{"formula": "BSiGeP", "sg": "Cc", "xc": "MS-PBEl", "energy of mixing from BSi2P and BGe2P in the I-42d structure [meV/atom]": -0.743}